DFT results

| crystal | case | theory | remark | result |
|---|---|---|---|---|
| Ir(111) slab with a p(2×2) array of O adatoms in threefold fcc positions (¼ monolayer) | C atom (bonded to H and 2 C, and to Ir of the surface; C-C 1.42 to 1.51 Å, C-surface Ir 2.17 Å; one of 3 alike) of intact adsorbed benzene, coverage 0.98 × 10¹⁴ cm⁻² | RPBE ΔSCF on r2SCAN+rVV10 geometries | not checked against measurements; a bond of the surface opens | core-level C 1s binding-energy shift (relative to C bonded to H and 2 C in gaseous C6H6, after adding the adsorbate-free surface's work function) -0.85 eV |
| hydroxylated α-cristobalite SiO2(101) (single silanols, 4.9 OH/nm²) | C atom (in a molecule with no bond to the surface; bonded to N and 3 C; one of 2 alike) of intact adsorbed SiH2(NHtBu)2, coverage 0.61 × 10¹⁴ cm⁻² | HSE06 ΔSCF on r2SCAN+rVV10 geometries | not checked against measurements | core-level C 1s binding-energy shift (relative to C bonded to N and 3 C in gaseous SiH2(NHtBu)2) 0.36 eV |
| amorphous HfO2 with 6.7 F atoms/nm² | C atom (in C2H3O2; bonded to 2 O and C) of reacted acetic acid (split into C2H3O2 (on Hf) and H (on O)), coverage 0.84 × 10¹⁴ cm⁻² | r2SCAN ΔSCF on r2SCAN+rVV10 geometries | not checked against measurements; one small patch, and a learned potential made the glass; the surface is metastable, as it has a lower form; other products may be lower; less sure, as electrons probably drifted into a level that the hole pulls down | C 1s core-electron binding energy shift (ΔCEBE) relative to C bound to 2 O and C in an isolated AcOH molecule -0.54 eV; ΔBE_final-state(C 1s) vs. C bonded to 2 O and C in AcOH(g) -1.84 eV |
| bare w-ZnO(10-10) | C atom (in C9H24HfN3; bonded to 2 H, N and C; one of 3 alike) of the adsorbed product of the step Hf(NEtMe)4 → Hf(NEtMe)3* + NEtMe*, coverage 0.75 × 10¹⁴ cm⁻² | PBEsol ΔSCF on r2SCAN+rVV10 geometries | not checked against measurements; the product may have lower forms | ΔBE(C 1s) vs. gas-phase TEMAHf (reference C bonded to 2 H, N and C) -0.08 eV |
| pristine Rh(111) | C atom (in C2H5Ga; bonded to 2 H, C and Ga) of reacted GaEt3 (split into C2H5Ga (on Rh) and 2 × C2H5 (on Rh)), coverage 1.01 × 10¹⁴ cm⁻² | PBEsol ΔSCF on r2SCAN+rVV10 geometries | not checked against measurements; other products may be lower | core-level C 1s binding-energy shift (relative to C bonded to 2 H, C and Ga in gaseous GaEt3, after adding the adsorbate-free surface's work function) -0.34 eV |
| amorphous Al2O3 with 7.2 OH per nm² | C atom (bonded to 3 H and N; C-N 1.46 Å) of intact adsorbed Mo(NMe2)4, coverage 0.90 per nm² | PBEsol ΔSCF on r2SCAN+rVV10 geometries | not checked against measurements; one small patch, and a learned potential made the glass; the surface is metastable, as it has a lower form; at best metastable, as a reacted form is lower | core-level C 1s binding-energy shift (relative to C bonded to 3 H and N in gaseous Mo(NMe2)4) -0.53 eV |
| (0001) surface of β-Si3N4 with NH2 and NH coverages of 6.0 and 6.0 nm⁻² | C atom (in C6H18HfN3; bonded to 3 H and N; one of 2 alike) of the adsorbed product of the step N-Hf(NEtMe)3* + NH3 → N-Hf(NH2)(NEtMe)2* + HNEtMe (earlier: Hf(NEtMe)4 binds at N-H and loses NEtMe as HNEtMe), coverage 0.67 × 10¹⁴ cm⁻² | PBEsol ΔSCF on r2SCAN+rVV10 geometries | not checked against measurements; the product may have lower forms | C 1s CLS (reference: C bound to 3 H and 1 N in gas-phase TEMAHf) -1.51 eV |
| bare RuAl(110) | C atom (in C6H18N3Sn; bonded to 3 H and N; C-N 1.44 Å; one of 5 alike) of reacted Sn(NMe2)4 (split into C6H18N3Sn (on Al and Ru) and C2H6N (on Al and Ru)), coverage 1.00 per nm² | PBEsol ΔSCF on r2SCAN+rVV10 geometries | not checked against measurements; other products may be lower | C 1s core-electron binding energy shift (ΔCEBE) relative to C attached to 3 H and one N in gaseous TDMASn, corrected by adding the work function of the surface without adsorbates -1.11 eV |
| pristine TiN (100) facet | C atom (bonded to 3 C, and to Ti of the surface) of intact adsorbed benzaldehyde, coverage 0.86 × 10¹⁴ cm⁻² | RPBE ΔSCF on r2SCAN+rVV10 geometries | not checked against measurements | core-level C 1s binding-energy shift (relative to C bonded to 3 C in gaseous benzaldehyde, after adding the adsorbate-free surface's work function) -3.05 eV |
| Ru(0001), with a quarter layer of O in hcp hollows (2×2) | C atom (bonded to H, 2 C and Ru, and to Ru of the surface) of intact adsorbed (benzene)(1,3-cyclohexadiene)ruthenium, coverage 0.99 per nm² | r2SCAN ΔSCF on r2SCAN+rVV10 geometries | not checked against measurements | core-level C 1s binding-energy shift (relative to C bonded to H, 2 C and Ru in gaseous Ru(C6H6)(chd), 1.42, 1.43 and 2.13 Å from its heavy neighbours, after adding the adsorbate-free surface's work function) -0.17 eV; initial-state part of the C 1s shift (relative to C bonded to H, 2 C and Ru in gaseous Ru(C6H6)(chd), 1.42, 1.43 and 2.13 Å from its heavy neighbours, after adding the adsorbate-free surface's work function) 1.92 eV; final-state (screening) part of the C 1s shift (relative to C bonded to H, 2 C and Ru in gaseous Ru(C6H6)(chd), 1.42, 1.43 and 2.13 Å from its heavy neighbours, after adding the adsorbate-free surface's work function) -2.09 eV |
| SiO2 on the {0001} faces of 4H-SiC (structural model 3) | C atom (bonded to 3 Si at 1.78 to 1.79 Å; 3.1 Å from the defect's centre; 0.8 Å into the 4H-SiC from the interface at the C face (000-1) of 4H-SiC) at a C dangling bond (backed by three Si) with added F (charge -2; 0.1 Å into the 4H-SiC from the interface at the C face (000-1) of 4H-SiC) in a stack | PBEsol ΔSCF on HSE06 geometries | atoms' shifts narrowly missed their lab check; one small model of the interface | C 1s CLS vs. the same atom with the defect absent -3.97 eV; initial-state part of the defect-induced C 1s BE shift (same atom, with vs. without the defect) -3.71 eV; final-state (screening) contribution to the C 1s binding energy shift relative to the same atom in the defect-free structure -0.26 eV |
| bare NiSi(010), in the setting Pnma, whose b is the shortest axis | C atom (in C8H13Pt; bonded to 3 H and Pt; C-Pt 2.06 Å) of reacted Pt(MeCp)Me3 (split into C8H13Pt (on Si) and CH3 (on Si)), coverage 0.89 per nm² | RPBE ΔSCF on r2SCAN+rVV10 geometries | not checked against measurements; the thin slab distorts; the surface is metastable, as it has a lower form; other products may be lower | C 1s photoemission binding-energy shift ΔEb from the C site bonded to 3 H and Pt in the gas-phase MeCpPtMe3 precursor, corrected by adding the surface's pre-adsorption work function -0.62 eV |
| pristine Mo(110) | C atom (bonded to 3 H and Si; one of 3 alike) of intact adsorbed SiMe3(OMe), coverage 0.89 × 10¹⁴ cm⁻² | RPBE ΔSCF on r2SCAN+rVV10 geometries | not checked against measurements; the hole is probably overscreened in this small cell; a charge-transfer final state, so the main line may lie higher | core-level C 1s binding-energy shift (relative to C bonded to 3 H and Si in gaseous SiMe3(OMe), after adding the adsorbate-free surface's work function) 0.05 eV |
| clean surface of InGaZnO4 in the amorphous phase | C atom (bonded to 2 H, N and C) of intact adsorbed (3-dimethylaminopropyl)dimethylindium, coverage 0.86 × 10¹⁴ cm⁻² | HSE06 ΔSCF on r2SCAN+rVV10 geometries | not checked against measurements; one small patch, and a learned potential made the glass; partly dissociated, with a bond stretched by over 18%; at best metastable, as a reacted form is lower | core-level C 1s binding-energy shift (relative to C bonded to 2 H, N and C in gaseous InMe2(dmp)) 0.95 eV |
| pristine Co(0001) | C atom (in C5MoO5; bonded to O and Mo; one of 2 alike) of reacted Mo(CO)6 (split into C5MoO5 (on Co) and CO (on Co)), coverage 1.19 × 10¹⁴ cm⁻² | RPBE ΔSCF on r2SCAN+rVV10 geometries | not checked against measurements; other products may be lower | C 1s core-level shift (work function of the adsorbate-free surface added) with respect to C bound to O and Mo in gaseous molybdenum hexacarbonyl -2.68 eV |
| (2×1)-reconstructed Si(100) surface with each dimer atom capped by one H | C atom (in C13H17HfO; bonded to 3 H and O) of the adsorbed product of the step Si-H* + Hf(MeCp)2Me(OMe) → Si-Hf(MeCp)2(OMe)* + CH4, coverage 0.85 × 10¹⁴ cm⁻² | HSE06 ΔSCF on r2SCAN+rVV10 geometries | not checked against measurements; the product may have lower forms | core-level C 1s binding-energy shift (relative to C bonded to 3 H and O in gaseous Hf(MeCp)2Me(OMe)) -0.35 eV |